Relaxed structures from a DFT study of these cases:
- N on O's site with added H near the interface of amorphous Al2O3 on bixbyite In2O3(001)
- N on O's site near the interface of amorphous Al2O3 on bixbyite In2O3(001)

They can include metastable forms and reference structures, such as a clean host or a free molecule. Learned potentials proposed many of the starting structures, and made any amorphous part.

A periodic cell (Al44HIn48NO137, charge +5, net moment 1 μB), relaxed in r2SCAN:
231
Lattice="10.1571 0 0 0 10.1571 0 0 0 26.5713" pbc="T T T"
O 6.508 3.945 0.216
O 2.003 4.568 0.326
O 3.897 9.435 0.262
In 0.014 5.025 0.766
In 2.684 7.781 0.757
In 7.519 7.716 1.038
In 0.181 9.77 0.969
In 5.317 0.517 1.128
In 7.92 2.646 1.059
In 5.231 5.347 1.126
In 2.699 2.744 1.175
O 9.328 1.182 2.056
O 0.984 6.388 2.082
O 6.271 9.062 2.093
O 3.922 6.786 2.192
O 1.69 9.082 2.338
O 8.828 4.112 2.4
O 9.001 8.605 2.405
O 3.706 1.244 2.483
O 4.205 4.068 2.5
O 6.709 6.288 2.466
O 6.567 1.668 2.578
O 1.567 3.441 2.839
In 2.502 5.302 2.997
In 7.82 0.044 3.241
In 9.974 2.622 3.549
In 0.399 7.739 3.532
In 5.465 7.727 3.536
In 5.002 2.499 3.632
In 2.626 0.073 3.84
In 7.835 5.207 3.885
O 3.993 8.7 4.726
O 8.725 1.194 4.809
O 1.268 1.538 4.769
O 6.362 3.633 4.801
O 9.143 6.738 4.774
O 6.763 9.155 4.822
O 1.885 6.118 4.88
O 1.187 9.001 5.123
O 4.038 1.391 5.228
O 9.179 3.967 5.188
O 6.35 6.446 5.176
In 0.055 0.372 6.145
In 7.832 2.59 6.129
In 0.161 5.492 6.144
In 2.597 7.747 6.094
In 7.793 7.758 6.135
In 5.212 9.954 6.14
In 2.455 2.478 6.166
In 5.564 4.884 6.258
H 4.945 7.074 6.502
O 4.359 6.49 7.023
O 6.379 1.296 7.141
O 4.15 3.463 7.141
O 1.31 3.979 7.227
O 9.161 9.045 7.173
O 8.744 6.304 7.532
O 3.61 9.108 7.493
O 1.591 1.163 7.553
O 6.942 4.061 7.568
O 1.322 6.821 7.573
O 6.377 8.697 7.571
O 9.071 1.656 7.65
In 7.744 0.054 8.418
N 3.78 3.743 8.44
In 2.341 5.413 8.705
In 0.422 2.642 8.812
In 6.007 2.613 8.789
In 9.891 7.75 8.773
In 4.909 7.929 8.882
In 2.508 10.153 9.002
O 3.848 2.631 9.165
In 7.815 5.263 9.156
O 9.059 3.597 9.902
O 3.603 6.553 9.904
O 6.41 6.831 9.874
O 1.292 8.677 9.895
O 6.688 1.118 10.018
O 8.728 9.186 9.957
O 1.541 4.133 10.092
O 1.398 1.335 10.326
O 6.407 4.047 10.312
O 9.202 6.413 10.347
O 4.048 9.42 10.276
In 5.271 5.605 11.328
In 7.808 2.706 11.398
In 7.76 7.762 11.382
In 2.675 7.882 11.393
In 0.135 9.987 11.367
In 2.574 2.73 11.474
In 0.063 4.901 11.458
In 5.219 0.468 11.556
O 4.092 4.054 12.119
O 1.235 6.473 12.347
O 6.31 9.072 12.295
O 9.214 1.369 12.375
O 6.818 6.318 12.636
O 6.43 1.817 12.675
O 8.721 4.112 12.726
O 4.057 6.897 12.655
O 9.137 8.748 12.68
O 1.712 9.257 12.668
O 3.635 1.351 12.761
O 1.316 3.695 12.844
In 2.715 5.33 13.432
In 7.733 0.108 13.51
In 4.937 2.791 13.919
In 0.438 7.718 13.919
In 5.505 7.732 14.026
In 9.97 2.758 14.051
In 7.865 5.328 14.266
In 2.524 0.113 14.359
O 3.815 4.295 14.806
O 8.912 7.008 14.92
O 6.979 8.963 14.919
O 4.16 9.104 14.965
O 1.064 1.476 15.132
O 6.707 3.594 15.104
O 8.681 1.164 15.204
O 5.807 1.265 15.165
O 2.099 6.381 15.223
O 6.064 6.132 15.294
O 9.345 4.208 15.423
O 1.088 9.002 15.438
Al 7.244 2.024 15.815
Al 8.016 8.11 15.999
Al 4.775 0.193 16.08
Al 10.147 0.212 16.16
O 3.338 1.22 16.254
Al 6.043 4.738 16.335
Al 3.108 4.945 16.328
O 1.63 3.935 16.452
Al 1.744 7.314 16.743
Al 1.918 2.152 16.809
Al 0.071 4.799 16.828
O 9.134 9.098 16.957
O 4.625 4.076 17.146
O 0.184 6.533 17.268
O 7.499 4.877 17.41
O 7.05 7.612 17.362
O 5.645 9.974 17.52
O 0.619 1.135 17.58
O 7.318 2.108 17.557
O 3.042 6.233 17.591
O 1.458 8.584 17.99
O 9.805 3.975 18.425
Al 7.49 6.311 18.427
Al 9.86 8.145 18.379
O 2.428 2.836 18.535
Al 8.038 3.472 18.481
Al 5.88 8.419 18.497
Al 4.156 3.234 18.628
Al 6.521 0.871 18.713
O 4.189 8.211 18.943
Al 0.736 0.732 19.324
Al 3.796 6.418 19.318
O 5.965 6.515 19.257
Al 2.594 8.779 19.309
O 4.999 1.825 19.374
O 8.799 6.972 19.449
Al 1.113 3.596 19.524
O 6.838 9.439 19.567
O 9.751 9.528 19.645
O 6.905 3.948 19.722
O 4.207 4.597 19.718
O 2.437 0.302 19.787
O 7.712 1.488 20.003
O 2.188 7.261 20.104
O 0.291 2.193 20.258
Al 5.904 5.296 20.617
O 1.833 4.723 20.691
Al 8.224 9.887 20.651
Al 3.939 1.031 20.77
Al 6.515 2.58 20.919
O 4.371 6.34 21.213
Al 8.5 6.837 21.253
Al 1.53 6.332 21.428
Al 3.637 4.25 21.531
O 3.105 2.448 21.556
O 5.561 1.22 21.72
Al 9.343 2.305 21.689
O 7.246 5.739 21.724
O 5.451 3.935 21.795
O 7.853 8.425 21.778
O 3.735 9.483 21.765
O 9.146 0.561 22.04
O 9.994 6.173 21.977
O 7.805 3.002 22.093
Al 3.986 7.728 22.201
O 0.248 3.388 22.666
O 2.346 7.285 22.742
O 1.48 0.956 22.984
Al 1.948 2.817 22.971
Al 6.901 4.242 23.059
O 2.871 4.46 23.16
Al 2.926 10.144 23.172
Al 6.895 8.336 23.296
Al 0.002 0.04 23.371
Al 9.942 4.982 23.378
Al 5.703 1.199 23.459
O 5.187 7.761 23.523
O 0.108 8.524 23.896
O 6.859 10.033 23.965
O 4.08 0.924 24.115
O 8.4 4.714 24.126
O 6.163 2.727 24.169
O 6.051 5.359 24.171
O 7.91 7.409 24.376
Al 1.728 7.632 24.429
O 0.86 5.815 24.566
O 2.498 9.28 24.605
O 9.497 0.985 24.785
O 1.77 3.009 24.775
Al 4.847 6.431 24.87
Al 2.447 4.783 25.063
Al 7.46 5.84 25.163
Al 7.908 0.326 25.323
O 3.127 6.774 25.338
Al 9.42 7.777 25.318
Al 0.478 2.147 25.564
Al 5.33 3.241 25.614
Al 3.209 0.438 25.692
O 4.219 4.629 25.699
O 6.038 6.756 26.27
O 0.846 8.03 26.284
O 8.584 9.12 26.275
O 4.231 1.98 26.443
O 6.957 1.148 26.49
O 9.619 3.173 26.512
O 8.752 6.344 26.452
O 1.588 1.075 26.566

A periodic cell (Al44HIn48NO137, charge +5, net moment 1 μB), relaxed in r2SCAN:
231
Lattice="10.1571 0 0 0 10.1571 0 0 0 26.5713" pbc="T T T"
O 6.517 3.948 0.211
O 2.01 4.568 0.329
O 3.906 9.441 0.264
In 0.017 5.024 0.788
In 2.691 7.787 0.759
In 7.535 7.718 1.047
In 0.189 9.772 0.977
In 5.319 0.523 1.147
In 7.92 2.652 1.072
In 5.24 5.348 1.124
In 2.707 2.739 1.184
O 9.329 1.186 2.055
O 0.994 6.403 2.071
O 6.283 9.065 2.095
O 3.933 6.783 2.179
O 1.7 9.084 2.336
O 8.81 4.115 2.425
O 9.019 8.609 2.411
O 3.715 1.25 2.498
O 4.211 4.06 2.491
O 6.716 6.284 2.462
O 6.573 1.686 2.605
O 1.553 3.45 2.825
In 2.511 5.301 2.973
In 7.83 0.047 3.244
In 0.42 7.74 3.547
In 5.481 7.713 3.539
In 9.972 2.625 3.556
In 5.005 2.513 3.662
In 2.64 0.054 3.849
In 7.801 5.206 3.92
O 4.007 8.684 4.702
O 8.731 1.206 4.812
O 1.277 1.53 4.753
O 1.888 6.108 4.846
O 9.145 6.739 4.763
O 6.779 9.147 4.811
O 6.271 3.67 4.917
O 1.239 8.974 5.146
O 4.048 1.369 5.235
O 9.156 3.977 5.201
O 6.352 6.432 5.176
In 0.079 0.362 6.128
In 7.813 2.612 6.118
In 0.178 5.505 6.122
In 2.69 7.661 6.096
In 7.782 7.748 6.12
In 5.217 9.896 6.121
In 2.478 2.464 6.151
In 5.456 5.004 6.352
O 6.426 1.235 7.081
O 1.347 3.977 7.164
O 4.064 6.238 7.248
O 9.167 9.048 7.153
O 4.202 3.237 7.341
O 1.594 1.17 7.548
O 8.747 6.313 7.501
O 3.62 9.099 7.473
O 9.069 1.684 7.643
O 6.866 4.092 7.643
O 1.295 6.816 7.56
O 6.393 8.666 7.581
In 7.767 0.028 8.387
N 3.661 3.488 8.573
In 2.476 5.407 8.585
In 5.983 2.51 8.69
In 4.862 7.802 8.738
In 9.928 7.755 8.738
In 0.414 2.687 8.772
In 2.541 0.028 8.99
In 7.833 5.304 9.097
O 3.853 2.413 9.358
O 6.397 6.745 9.836
O 8.963 3.633 9.863
O 1.299 8.711 9.875
O 8.735 9.172 9.941
O 6.73 1.109 9.992
O 1.512 4.185 10.024
O 3.589 6.553 9.99
O 4.062 9.387 10.246
O 1.344 1.367 10.307
O 9.19 6.434 10.328
O 6.191 3.856 10.424
H 5.422 3.595 11.01
In 0.136 9.997 11.334
In 7.862 2.639 11.381
In 2.566 2.749 11.427
In 0.07 4.937 11.42
In 5.195 5.802 11.371
In 7.764 7.778 11.353
In 2.658 7.925 11.38
In 5.217 0.447 11.512
O 4.177 4.053 12.04
O 6.304 9.063 12.292
O 9.239 1.367 12.39
O 1.217 6.503 12.361
O 6.431 1.804 12.644
O 6.813 6.347 12.623
O 3.639 1.377 12.727
O 8.727 4.117 12.686
O 4.005 6.953 12.732
O 9.127 8.767 12.66
O 1.707 9.294 12.65
O 1.334 3.728 12.808
In 2.68 5.357 13.449
In 7.729 0.107 13.508
In 4.941 2.778 13.912
In 0.42 7.764 13.91
In 9.986 2.781 14.03
In 5.497 7.761 14.068
In 7.867 5.333 14.238
In 2.518 0.147 14.344
O 3.799 4.282 14.768
O 8.909 7.013 14.909
O 6.987 8.973 14.928
O 4.149 9.133 14.972
O 1.073 1.525 15.128
O 6.716 3.597 15.088
O 8.686 1.172 15.194
O 5.817 1.265 15.155
O 6.063 6.125 15.281
O 2.137 6.389 15.254
O 9.352 4.226 15.397
O 1.056 9.07 15.387
Al 7.252 2.029 15.806
Al 8.029 8.114 16.002
Al 4.771 0.214 16.086
Al 10.139 0.236 16.146
O 3.346 1.252 16.245
Al 6.067 4.738 16.333
Al 3.126 4.937 16.319
O 1.632 3.949 16.443
Al 1.918 2.169 16.802
Al 0.066 4.795 16.82
Al 1.767 7.259 16.791
O 9.142 9.107 16.956
O 4.638 4.071 17.124
O 0.183 6.526 17.267
O 7.518 4.876 17.408
O 7.057 7.607 17.355
O 7.319 2.113 17.547
O 5.647 9.977 17.517
O 0.625 1.143 17.572
O 3.052 6.2 17.617
O 1.474 8.576 17.971
O 9.812 3.97 18.417
Al 7.506 6.312 18.429
Al 9.868 8.16 18.375
O 2.436 2.85 18.525
Al 8.047 3.463 18.488
Al 5.89 8.418 18.496
Al 4.166 3.241 18.62
Al 6.525 0.875 18.708
O 4.196 8.207 18.933
Al 0.747 0.746 19.319
Al 3.803 6.418 19.334
O 5.982 6.522 19.258
Al 2.603 8.785 19.302
O 5.005 1.829 19.365
O 8.812 6.984 19.446
Al 1.124 3.607 19.522
O 6.85 9.445 19.559
O 9.766 9.539 19.638
O 6.913 3.955 19.718
O 4.225 4.598 19.716
O 2.447 0.309 19.773
O 7.722 1.501 19.987
O 2.191 7.272 20.102
O 0.302 2.204 20.254
Al 5.917 5.303 20.619
Al 8.235 9.896 20.648
O 1.848 4.736 20.683
Al 3.95 1.036 20.768
Al 6.527 2.588 20.919
O 4.38 6.35 21.208
Al 8.511 6.846 21.254
Al 1.541 6.341 21.431
Al 3.649 4.248 21.532
O 3.113 2.451 21.551
O 5.574 1.226 21.715
Al 9.36 2.315 21.692
O 7.26 5.746 21.72
O 5.463 3.941 21.794
O 7.862 8.435 21.775
O 3.742 9.492 21.759
O 9.156 0.571 22.034
O 10.005 6.18 21.974
O 7.817 3.008 22.088
Al 3.997 7.737 22.204
O 0.261 3.401 22.659
O 2.357 7.294 22.741
O 1.485 0.965 22.981
Al 1.957 2.824 22.974
Al 6.913 4.244 23.064
O 2.881 4.463 23.156
Al 2.932 10.153 23.17
Al 6.908 8.344 23.299
Al 0.006 0.05 23.375
Al 9.953 4.992 23.38
Al 5.713 1.204 23.458
O 5.2 7.769 23.521
O 0.117 8.534 23.893
O 6.87 10.041 23.967
O 4.087 0.936 24.109
O 8.411 4.718 24.126
O 6.173 2.732 24.168
O 6.064 5.368 24.166
O 7.925 7.413 24.373
Al 1.738 7.64 24.432
O 0.873 5.824 24.56
O 2.512 9.287 24.601
O 9.5 0.997 24.786
O 1.769 3.019 24.775
Al 4.858 6.433 24.872
Al 2.454 4.791 25.07
Al 7.471 5.847 25.166
Al 7.914 0.334 25.334
O 3.138 6.778 25.337
Al 9.431 7.785 25.32
Al 0.483 2.156 25.573
Al 5.337 3.24 25.616
Al 3.221 0.443 25.694
O 4.229 4.631 25.692
O 6.052 6.759 26.267
O 0.859 8.039 26.276
O 8.593 9.125 26.276
O 4.238 1.98 26.444
O 6.959 1.152 26.502
O 9.621 3.179 26.524
O 8.764 6.349 26.452
O 1.595 1.079 26.566

A periodic cell (Al44HIn48NO137, charge +5, net moment 1 μB), relaxed in r2SCAN:
231
Lattice="10.1571 0 0 0 10.1571 0 0 0 26.5713" pbc="T T T"
O 6.521 3.988 0.197
O 2.011 4.586 0.309
O 3.906 9.479 0.276
In 0.025 5.047 0.773
In 2.69 7.818 0.751
In 7.527 7.755 1.028
In 0.176 9.804 0.96
In 5.319 0.571 1.146
In 7.924 2.687 1.06
In 5.241 5.391 1.12
In 2.706 2.773 1.177
O 0.999 6.436 2.049
O 9.333 1.227 2.058
O 6.29 9.116 2.08
O 3.931 6.832 2.191
O 1.687 9.124 2.311
O 8.817 4.158 2.406
O 6.706 6.34 2.441
O 9.006 8.651 2.395
O 3.718 1.297 2.534
O 4.197 4.101 2.462
O 6.561 1.74 2.593
O 1.541 3.488 2.805
In 2.505 5.338 2.972
In 7.828 0.104 3.237
In 0.409 7.774 3.518
In 5.469 7.802 3.528
In 9.968 2.679 3.566
In 5.002 2.584 3.66
In 2.58 0.122 3.824
In 7.821 5.278 3.882
O 3.997 8.833 4.681
O 8.713 1.279 4.807
O 1.284 1.6 4.781
O 1.866 6.164 4.825
O 9.134 6.81 4.756
O 6.761 9.251 4.814
O 6.289 3.766 4.851
O 6.381 6.549 5.118
O 1.204 9.037 5.1
O 9.153 4.036 5.193
O 4.085 1.597 5.355
In 2.673 7.756 6.038
In 0.045 0.405 6.116
In 7.785 2.676 6.133
In 0.138 5.574 6.12
In 7.775 7.835 6.124
In 5.212 10.005 6.147
In 2.461 2.514 6.235
In 5.521 5.112 6.268
O 6.361 1.367 7.14
O 4.085 6.306 7.077
O 1.326 4.015 7.199
O 9.148 9.102 7.164
O 1.552 1.128 7.545
O 8.709 6.341 7.512
O 1.275 6.891 7.489
O 3.617 9.128 7.457
O 9.057 1.736 7.624
O 6.843 4.143 7.55
O 6.385 8.764 7.568
O 3.926 3.574 8.088
In 7.741 0.129 8.4
In 2.565 5.475 8.365
In 9.885 7.764 8.742
In 0.442 2.655 8.77
In 5.874 2.686 8.765
In 4.888 7.87 8.751
N 3.164 2.795 8.934
In 2.533 10.143 9.002
In 7.799 5.279 9.128
O 3.941 1.806 9.412
O 6.383 6.823 9.819
O 9.141 3.648 9.905
O 3.603 6.555 9.854
O 1.265 8.703 9.885
O 8.692 9.202 9.93
O 6.738 1.215 9.993
O 1.584 4.586 10.042
O 1.286 1.371 10.345
O 6.403 4.056 10.319
O 9.139 6.459 10.337
O 4.047 9.319 10.287
H 2.411 4.605 10.608
In 5.205 5.61 11.251
In 7.687 7.775 11.333
In 2.664 7.864 11.341
In 0.062 9.972 11.334
In 5.23 0.472 11.442
In 7.782 2.695 11.364
In 10.136 4.959 11.45
In 2.481 2.479 11.666
O 3.677 4.19 11.681
O 6.276 9.088 12.284
O 9.146 1.35 12.389
O 1.187 6.479 12.363
O 6.758 6.305 12.603
O 4.023 6.866 12.638
O 1.681 9.261 12.627
O 6.354 1.836 12.66
O 8.67 4.094 12.709
O 9.073 8.745 12.655
O 1.212 3.658 12.788
O 3.678 1.266 12.851
In 2.675 5.295 13.36
In 7.663 0.091 13.521
In 0.366 7.741 13.85
In 9.938 2.694 14.04
In 5.496 7.664 13.999
In 4.951 2.599 14.107
In 7.83 5.285 14.232
In 2.546 0.003 14.356
O 3.784 4.172 14.666
O 8.917 6.94 14.896
O 6.989 8.865 14.897
O 4.173 9.018 15.003
O 1.1 1.405 15.091
O 5.935 1.108 15.207
O 8.726 1.097 15.212
O 6.718 3.506 15.152
O 2.227 6.287 15.227
O 6.05 6.047 15.277
O 9.32 4.14 15.41
O 1.105 8.91 15.413
Al 7.323 1.966 15.858
Al 8.04 8.05 15.991
Al 4.817 0.092 16.107
Al 0.025 0.155 16.14
O 3.425 1.223 16.178
Al 3.119 4.901 16.245
O 1.641 3.871 16.382
Al 6.094 4.693 16.362
Al 1.761 7.237 16.709
Al 1.96 2.109 16.757
Al 0.087 4.738 16.789
O 9.166 9.048 16.939
O 4.626 4.026 17.07
O 0.192 6.477 17.214
O 7.534 4.833 17.431
O 7.085 7.553 17.355
O 0.679 1.083 17.546
O 7.354 2.051 17.588
O 2.989 6.119 17.609
O 5.629 9.894 17.577
O 1.507 8.53 17.948
O 9.838 3.934 18.4
Al 7.596 6.284 18.432
Al 9.913 8.124 18.373
O 2.457 2.814 18.493
Al 8.075 3.423 18.504
Al 4.182 3.213 18.59
Al 5.919 8.316 18.557
Al 6.53 0.818 18.735
O 4.202 8.079 18.947
Al 0.779 0.722 19.304
Al 3.641 6.331 19.336
O 6.145 6.551 19.348
Al 2.631 8.752 19.28
O 5.019 1.807 19.354
Al 1.151 3.581 19.494
O 8.902 6.951 19.452
O 6.878 9.402 19.58
O 9.795 9.522 19.621
O 2.484 0.28 19.745
O 6.946 3.923 19.732
O 4.27 4.584 19.668
O 7.735 1.465 20.016
O 2.141 7.272 20.107
O 0.326 2.181 20.236
O 1.885 4.748 20.619
Al 5.945 5.294 20.606
Al 8.27 9.867 20.649
Al 3.958 1.031 20.758
Al 6.542 2.571 20.928
O 4.334 6.296 21.196
Al 8.527 6.818 21.253
O 3.121 2.458 21.524
Al 3.675 4.259 21.517
Al 1.544 6.322 21.45
O 5.57 1.221 21.715
Al 9.367 2.295 21.673
O 7.281 5.715 21.742
O 5.476 3.933 21.784
O 7.893 8.411 21.777
O 3.753 9.479 21.753
O 9.186 0.551 22.028
O 10.015 6.151 21.984
O 7.829 2.982 22.105
Al 4.001 7.717 22.182
O 0.27 3.394 22.632
O 2.363 7.297 22.742
O 1.509 0.962 22.968
Al 1.967 2.822 22.951
Al 6.931 4.245 23.059
O 2.868 4.475 23.123
Al 2.951 10.142 23.168
Al 6.921 8.338 23.29
Al 0.031 0.05 23.373
Al 9.959 4.972 23.387
Al 5.719 1.205 23.456
O 5.212 7.753 23.49
O 0.124 8.532 23.886
O 6.878 10.04 23.957
O 4.095 0.937 24.109
O 8.421 4.706 24.141
O 6.177 2.732 24.166
O 6.073 5.361 24.169
O 7.928 7.408 24.371
Al 1.741 7.649 24.433
O 0.879 5.821 24.559
O 2.511 9.299 24.608
O 9.514 1.006 24.776
O 1.774 3.028 24.753
Al 4.861 6.433 24.859
Al 2.451 4.8 25.056
Al 7.476 5.843 25.171
Al 7.919 0.356 25.319
O 3.145 6.801 25.334
Al 9.431 7.793 25.313
Al 0.488 2.175 25.562
Al 5.343 3.27 25.603
Al 3.22 0.465 25.691
O 4.224 4.65 25.668
O 6.046 6.782 26.253
O 0.856 8.053 26.267
O 8.594 9.143 26.258
O 4.24 2.011 26.444
O 6.973 1.175 26.496
O 9.627 3.199 26.511
O 8.762 6.366 26.453
O 1.599 1.105 26.562

A periodic cell (Al44HIn48NO137, charge +6), relaxed in r2SCAN:
231
Lattice="10.1571 0 0 0 10.1571 0 0 0 26.5713" pbc="T T T"
O 1.605 1.08 -0.001
O 6.555 3.998 0.162
O 2.055 4.561 0.319
O 3.914 9.438 0.264
In 0.047 5.049 0.743
In 2.687 7.789 0.758
In 7.54 7.727 1.048
In 0.187 9.774 0.964
In 5.328 0.526 1.145
In 7.935 2.677 1.055
In 5.249 5.358 1.118
In 2.714 2.726 1.193
O 9.331 1.196 2.034
O 1.015 6.402 2.051
O 6.293 9.076 2.092
O 3.942 6.79 2.179
O 1.7 9.083 2.323
O 8.831 4.128 2.408
O 9.025 8.616 2.406
O 3.732 1.242 2.512
O 4.229 4.059 2.472
O 6.721 6.292 2.452
O 6.585 1.706 2.591
O 1.582 3.445 2.843
In 2.528 5.302 2.966
In 7.837 0.06 3.234
In 9.978 2.63 3.535
In 0.428 7.737 3.532
In 5.487 7.728 3.531
In 5.018 2.522 3.659
In 2.64 0.043 3.838
In 7.821 5.217 3.9
O 1.269 1.507 4.727
O 4.015 8.702 4.701
O 8.741 1.21 4.8
O 1.897 6.108 4.836
O 9.156 6.744 4.752
O 6.783 9.165 4.806
O 6.28 3.684 4.914
O 1.245 8.965 5.139
O 9.173 3.979 5.19
O 6.369 6.454 5.153
O 4.054 1.418 5.262
In 0.083 0.355 6.119
In 2.446 2.476 6.104
In 7.827 2.613 6.1
In 0.185 5.511 6.113
In 2.697 7.656 6.087
In 7.795 7.761 6.107
In 5.221 9.903 6.124
In 5.487 5.038 6.332
O 6.443 1.236 7.075
O 1.379 3.976 7.152
O 4.066 6.21 7.245
O 9.178 9.046 7.151
O 4.234 3.216 7.428
O 1.619 1.179 7.541
O 8.75 6.312 7.491
O 3.626 9.081 7.468
O 9.079 1.681 7.634
O 6.874 4.104 7.627
O 1.298 6.816 7.552
O 6.397 8.662 7.573
In 7.777 0.009 8.387
N 3.633 3.428 8.57
In 2.465 5.417 8.594
In 6.078 2.508 8.699
In 9.927 7.745 8.74
In 4.873 7.798 8.745
In 0.415 2.676 8.778
In 2.524 10.144 8.978
In 7.84 5.31 9.097
O 3.87 2.479 9.403
O 6.4 6.738 9.837
O 8.945 3.616 9.852
O 1.297 8.692 9.882
O 8.743 9.162 9.943
O 6.736 1.082 9.999
O 1.506 4.173 10.019
O 3.594 6.544 9.988
O 4.061 9.383 10.241
O 1.367 1.355 10.301
O 9.194 6.426 10.326
O 6.181 3.844 10.421
H 5.41 3.588 11.012
In 0.14 9.988 11.345
In 7.866 2.638 11.403
In 0.069 4.934 11.427
In 5.2 5.796 11.381
In 7.77 7.772 11.364
In 2.662 7.919 11.389
In 5.214 0.433 11.526
In 2.545 2.733 11.473
O 4.174 4.039 12.034
O 6.306 9.053 12.297
O 9.248 1.363 12.392
O 1.221 6.499 12.351
O 6.428 1.796 12.646
O 6.82 6.335 12.621
O 3.639 1.365 12.738
O 8.729 4.114 12.691
O 4.01 6.95 12.732
O 9.132 8.762 12.668
O 1.707 9.286 12.662
O 1.322 3.731 12.823
In 7.73 0.102 13.517
In 2.679 5.359 13.451
In 4.941 2.774 13.926
In 0.424 7.748 13.919
In 9.982 2.773 14.052
In 5.498 7.758 14.078
In 7.866 5.329 14.247
In 2.522 0.13 14.36
O 3.797 4.286 14.768
O 8.906 7.013 14.909
O 6.986 8.971 14.935
O 4.151 9.123 14.985
O 1.07 1.498 15.129
O 6.713 3.593 15.092
O 8.686 1.171 15.197
O 5.818 1.259 15.159
O 2.111 6.388 15.239
O 6.064 6.123 15.28
O 9.348 4.227 15.404
O 1.08 9.028 15.425
Al 7.251 2.026 15.813
Al 8.027 8.111 16.009
Al 4.772 0.211 16.095
Al 10.146 0.223 16.16
O 3.347 1.252 16.246
Al 6.061 4.738 16.335
Al 3.114 4.946 16.319
O 1.628 3.945 16.44
Al 1.918 2.167 16.808
Al 0.068 4.804 16.823
Al 1.748 7.301 16.763
O 9.139 9.106 16.962
O 4.628 4.079 17.123
O 0.177 6.538 17.265
O 7.51 4.877 17.41
O 7.054 7.607 17.361
O 5.642 9.976 17.528
O 0.624 1.144 17.577
O 7.316 2.115 17.553
O 3.037 6.221 17.602
O 1.464 8.584 17.989
O 9.81 3.977 18.419
Al 7.503 6.311 18.432
Al 9.864 8.155 18.385
O 2.432 2.852 18.528
Al 8.047 3.468 18.488
Al 5.886 8.415 18.508
Al 4.161 3.245 18.616
Al 6.525 0.875 18.711
O 4.19 8.206 18.945
Al 0.742 0.744 19.323
Al 3.779 6.42 19.324
O 5.987 6.533 19.273
Al 2.598 8.788 19.311
O 5.01 1.843 19.373
Al 1.117 3.606 19.521
O 8.809 6.976 19.457
O 6.846 9.448 19.568
O 9.759 9.538 19.647
O 6.92 3.97 19.727
O 4.218 4.607 19.708
O 2.446 0.314 19.777
O 7.721 1.505 19.992
O 2.186 7.273 20.114
O 0.297 2.204 20.258
Al 5.9 5.306 20.614
O 1.839 4.734 20.686
Al 8.231 9.896 20.65
Al 3.94 1.041 20.765
Al 6.513 2.587 20.91
O 4.368 6.343 21.215
Al 8.502 6.843 21.259
Al 1.526 6.337 21.437
Al 3.635 4.256 21.524
O 3.105 2.456 21.552
O 5.564 1.224 21.713
Al 9.342 2.312 21.686
O 7.24 5.743 21.741
O 5.449 3.94 21.789
O 7.856 8.431 21.78
O 3.73 9.493 21.761
O 9.143 0.57 22.041
O 9.989 6.17 21.987
O 7.802 3.007 22.087
Al 3.977 7.74 22.192
O 0.241 3.393 22.672
O 2.343 7.29 22.75
O 1.48 0.961 22.981
Al 1.944 2.82 22.963
Al 6.89 4.232 23.057
O 2.866 4.47 23.151
Al 2.928 10.154 23.173
Al 6.906 8.355 23.299
Al 0 0.05 23.372
Al 9.929 4.981 23.389
Al 5.707 1.206 23.452
O 5.189 7.788 23.514
O 0.1 8.53 23.892
O 6.868 10.048 23.969
O 4.088 0.929 24.117
O 8.374 4.716 24.131
O 6.163 2.741 24.158
O 6.019 5.381 24.158
O 7.897 7.398 24.377
Al 1.722 7.642 24.436
O 0.857 5.803 24.576
O 2.503 9.286 24.606
O 9.505 0.997 24.794
O 1.785 3.009 24.768
Al 4.851 6.507 24.862
Al 2.46 4.78 25.037
Al 7.447 5.829 25.195
Al 7.912 0.348 25.331
O 3.132 6.776 25.337
Al 9.408 7.787 25.314
Al 0.497 2.154 25.567
Al 5.352 3.217 25.626
Al 3.222 0.437 25.694
O 4.241 4.615 25.673
O 6.039 6.774 26.262
O 0.846 8.032 26.27
O 8.579 9.132 26.273
O 6.954 1.19 26.485
O 4.249 1.981 26.457
O 9.648 3.198 26.512
O 8.755 6.353 26.453
